Computed values

When the reaction P=O + NH3 → P(NH2)-OH of one molecule with one P=O bond in borophosphosilicate glass with three B and two P to 14 Si (modelled as Si28B6P4O75) (at one 1.45 Å bond picked as typical, with the attacked P bonded to O at 1.45, O at 1.56, O at 1.57 and O at 1.58 Å, and the double bond's O to 1 P) is calculated with transition-state theory on r2SCAN+rVV10 (remark: not checked against measurements; the glass is a bond-switching model; no tunnelling or back reaction), the log10 of the frequency factor in s⁻¹ at 25 °C, zero-point term included is 12.2, the base-10 logarithm of the unimolecular rate constant in s⁻¹ for reaction of the pre-reactive complex at 400 °C is -1.7, the lg r at 400 °C (reaction frequency r per bond in s⁻¹, gas uptake equilibrated at 1 bar) is -4.8, the log10 of the frequency factor in s⁻¹ at 400 °C, zero-point term included is 11.3, the base-10 logarithm of the unimolecular rate constant in s⁻¹ for reaction of the pre-reactive complex at 900 °C is 3.5 and the lg r at 900 °C (reaction frequency r per bond in s⁻¹, gas uptake equilibrated at 1 bar) is -0.4.